Compound; Space group; Method; Mean atomic volume [A^3/atom]
Nb-Co-Al compound NbCoAl; P-62m; r²SCAN; 14.2